First-principles data

Calculations on CaCu2SiO4 (space group #121) with HSEsol yield a theoretical direct gap Eg,dir of 2.318 eV, a hole effective mass (harmonic mean over directions) of 2.066 m_0, a VRH shear modulus G of 29.89 GPa, an aggregate Young's modulus Y (VRH) of 82.17 GPa, a c11 of 201.9 GPa and a c12 of 127.5 GPa.